DFT results

Calculations on dissolved Ta in Os (P63/mmc) with optB86b-vdW on r2SCAN geometries (remark: the same calculation in r2SCAN missed its lab check on differences between solutes) yield an equilibrium Ea for diffusion via vacancies, from the ground-state site of 6.25 eV.

Calculations on dissolved K in Ag (Fm-3m) with RPBE on r2SCAN geometries (remark: the same calculation in r2SCAN missed its lab check on differences between solutes) yield an equilibrium Ea for diffusion via vacancies, from the ground-state site of 0.80 eV.

Calculations on silver impurity atoms dissolved in Au (gold) (Fm-3m) with PBEsol on r2SCAN geometries (remark: the same calculation in r2SCAN missed its lab check on differences between solutes) yield an equilibrium Ea for diffusion via vacancies, from the ground-state site of 1.35 eV.

Calculations on yttrium impurity atoms dissolved in Al (aluminum) (Fm-3m) with r²SCAN (remark: this method missed its lab check on differences between solutes) yield an equilibrium Ea for diffusion via vacancies, from the ground-state site of 1.15 eV.

With r²SCAN, we obtain for nickel impurity atoms dissolved in Ti (titanium) (P6_3/mmc) (remark: this method missed its lab check on differences between solutes; this route is in doubt) an equilibrium Ea for diffusion via vacancies, from the ground-state site of 3.08 eV.

Calculations on osmium impurity atoms dissolved in Zr (zirconium) (P6_3/mmc) with PBEsol on r2SCAN geometries (remark: the same calculation in r2SCAN missed its lab check on differences between solutes) yield an equilibrium Ea for diffusion via vacancies, from the ground-state site of 2.99 eV.

Calculations on antimony impurity atoms dissolved in Ru (ruthenium) (P6_3/mmc) with RPBE on r2SCAN geometries (remark: the same calculation in r2SCAN missed its lab check on differences between solutes) yield an equilibrium Ea for diffusion via vacancies, from the ground-state site of 4.32 eV.

With optB86b-vdW on r2SCAN geometries, we obtain for cadmium impurity atoms dissolved in Ta (tantalum) (Im-3m) (remark: the same calculation in r2SCAN missed its lab check on differences between solutes) an equilibrium Ea for diffusion via vacancies, from the ground-state site of 3.80 eV.

Calculations on dissolved Re in Hf (P63/mmc) with r²SCAN (remark: this method missed its lab check on differences between solutes) yield an equilibrium Ea for diffusion via vacancies, from the ground-state site of 3.33 eV.

With optB86b-vdW on r2SCAN geometries, we obtain for calcium impurity atoms dissolved in Ir (iridium) (Fm-3m) (remark: the same calculation in r2SCAN missed its lab check on differences between solutes) an equilibrium Ea for diffusion via vacancies, from the ground-state site of 3.87 eV.